{"compound": "the fcc Rh(001) / 3.5 O atoms per nm² / fcc Rh(001) junction", "system": "listed from the bottom up, close-packed rows parallel", "method": "PBEsol", "remark": "the same calculation in r2SCAN missed its lab check; an idealized interface", "smallest work of separation among the possible fracture planes [J/m^2]": 4.28}
{"compound": "Σ51 (772)[1-10] symmetric tilt grain boundary in bcc W", "method": "r2SCAN", "remark": "not checked against measurements", "ideal work of separation [J/m^2]": 4.89}
{"compound": "(42-63)-twin boundary in A3-structured Ru", "method": "PBEsol", "remark": "not checked against measurements", "ideal work of separation [J/m^2]": 5.38}
{"compound": "the Σ9 (111)/(-1-15)[1-10] asymmetric tilt grain boundary in fcc Cu", "method": "RPBE", "remark": "not checked against measurements; a lower structure may exist; may depend on the cell's size", "ideal work of separation [J/m^2]": 1.88}
{"compound": "fcc Ir Σ99 STGB (tilt axis [1-10], boundary plane (557))", "method": "RPBE", "remark": "not checked against measurements; a lower structure may exist", "ideal work of separation [J/m^2]": 3.26}
{"compound": "C11b MoSi2(110)/O/C11b MoSi2(110) junction with 28.2 O atoms/nm²", "system": "lower layer first, close-packed rows parallel", "method": "r2SCAN", "remark": "this method missed its lab check; an idealized interface; the parted faces rebuild; a lower structure may exist", "smallest work of separation among the possible fracture planes [J/m^2]": 0.96}
{"compound": "(012) twin boundary in C54 TiSi2", "system": "a < b < c", "method": "r2SCAN", "remark": "not checked against measurements", "ideal work of separation [J/m^2]": 2.82}
{"compound": "Σ15 (5-12)[11-2] symmetric tilt grain boundary in bcc Nb", "method": "r2SCAN", "remark": "not checked against measurements", "ideal work of separation [J/m^2]": 3.77}
{"compound": "the Σ13 (320)[001] symmetric tilt grain boundary in CsCl-type IrAl", "method": "RPBE", "remark": "not checked against measurements", "ideal work of separation [J/m^2]": 2.46}
{"compound": "hcp Ru(0001) / 3.1 O atoms per nm² / CsCl-type RuAl(110) junction", "system": "bottom → top, 15:8 surface cells, ε_max = 2%, close-packed rows ∥", "method": "r2SCAN", "remark": "this method missed its lab check; an idealized interface; the parted faces rebuild; it has moments that may be an artifact", "smallest work of separation among the possible fracture planes [J/m^2]": 3.49}
{"compound": "Σ3 (111)[1-10] symmetric tilt grain boundary in diamond-cubic Si", "method": "PBEsol", "remark": "not checked against measurements", "ideal work of separation [J/m^2]": 3.28}
{"compound": "Σ19(116) STGB with a [1-10] tilt axis in bcc-Fe", "method": "r2SCAN", "remark": "not checked against measurements; r2SCAN probably overstates its magnetism", "ideal work of separation [J/m^2]": 3.66}
{"compound": "fcc Al(111)/O/fcc Al(111) junction with 8 O atoms per nm²", "system": "stack given from the bottom upwards, close-packed rows parallel, two leads in alignment", "method": "r2SCAN", "remark": "this method missed its lab check; an idealized interface", "smallest work of separation among the possible fracture planes [J/m^2]": 0.87}
{"compound": "(102) TB in monoclinic HfO2", "method": "PBEsol", "remark": "not checked against measurements", "ideal work of separation [J/m^2]": 1.99}
{"compound": "(31-41)-twin boundary in A3-structured Ti", "method": "PBEsol", "remark": "not checked against measurements; the work of separation may be too high; may not be converged; may depend on the cell's size; the boundary is a wide layer", "ideal work of separation [J/m^2]": 3.92}
{"compound": "Σ21 (4-21)[11-2] symmetric tilt grain boundary in CsCl-type NiAl", "method": "PBEsol", "remark": "not checked against measurements; the cut leaves faces that lie above the crystal's plain ones", "ideal work of separation [J/m^2]": 3.66}
{"compound": "Σ37 (610)[001] symmetric tilt grain boundary in fcc Ag", "method": "r2SCAN", "remark": "not checked against measurements", "ideal work of separation [J/m^2]": 1.59}
{"compound": "the Σ17 (223)[1-10] symmetric tilt grain boundary in rock-salt TiC", "method": "RPBE", "remark": "not checked against measurements; a lower structure may exist", "ideal work of separation [J/m^2]": 4.44}
{"compound": "the Σ5 (310)[001] symmetric tilt grain boundary in fcc Au", "method": "PBEsol", "remark": "not checked against measurements", "ideal work of separation [J/m^2]": 2.00}
{"compound": "bcc Mo grain boundary (Σ13, symmetric tilt, plane (431), rotation axis [-111])", "method": "PBEsol", "remark": "not checked against measurements", "ideal work of separation [J/m^2]": 4.79}
{"compound": "(110) twin boundary in MnP-type NiSi", "method": "PBEsol", "remark": "not checked against measurements", "ideal work of separation [J/m^2]": 3.63}
{"compound": "Σ27 (552)[1-10] symmetric tilt grain boundary in CsCl-type RuAl", "method": "PBEsol", "remark": "not checked against measurements", "ideal work of separation [J/m^2]": 3.93}
{"compound": "Σ21 (541)[-111] symmetric tilt grain boundary in bcc Ta", "method": "RPBE", "remark": "not checked against measurements; may depend on the cell's size", "ideal work of separation [J/m^2]": 3.69}
{"compound": "the Σ7 (21-30)[0001] symmetric tilt grain boundary in hcp Re", "method": "r2SCAN", "remark": "not checked against measurements; the work of separation may be too high; may not be converged; the cut leaves faces that lie above the crystal's plain ones", "ideal work of separation [J/m^2]": 5.44}
{"compound": "the Σ51 (551)[1-10] symmetric tilt grain boundary in diamond-cubic C", "method": "PBEsol", "remark": "not checked against measurements; may not be converged", "ideal work of separation [J/m^2]": 7.99}
{"compound": "Σ19 (331)[1-10] symmetric tilt grain boundary in rock-salt MgO", "method": "PBEsol", "remark": "not checked against measurements", "ideal work of separation [J/m^2]": 2.15}
{"compound": "Σ19 (331)[1-10] symmetric tilt grain boundary in rock-salt TiN", "method": "RPBE", "remark": "not checked against measurements", "ideal work of separation [J/m^2]": 2.03}
{"compound": "(321) twin boundary in θ-CuAl2", "method": "r2SCAN", "remark": "not checked against measurements", "ideal work of separation [J/m^2]": 2.20}
{"compound": "(41-53) twin boundary in WC-type MoP", "method": "PBEsol", "remark": "not checked against measurements", "ideal work of separation [J/m^2]": 3.05}
{"compound": "Σ3 (11-1)/(-1-15)[1-10] asymmetric tilt grain boundary in L12 Al3Sc", "method": "PBEsol", "remark": "not checked against measurements", "ideal work of separation [J/m^2]": 2.19}
{"compound": "the Σ59 (7-13)[11-2] symmetric tilt grain boundary in diamond-cubic Ge", "method": "r2SCAN", "remark": "not checked against measurements; the cut leaves faces that lie above the crystal's plain ones", "ideal work of separation [J/m^2]": 1.83}
{"compound": "junction of two Si-terminated CaF2-type NiSi2(111) electrodes separated by a layer of C with an areal density of 8 atoms nm⁻²", "system": "stack given from the bottom upwards, close-packed rows parallel, two leads in alignment", "method": "PBEsol", "remark": "the same calculation in r2SCAN missed its lab check; an idealized interface; a lower structure may exist", "smallest work of separation among the possible fracture planes [J/m^2]": 2.15}